DFT results

niobium diboride [R-3m, no. 166] was studied in GGA-PBEsol, where its compression modulus equals 244 GPa.
Zn4TeSe3 [Cm] was studied in HSE06, where its electron effective mass m* equals 0.18 m_0.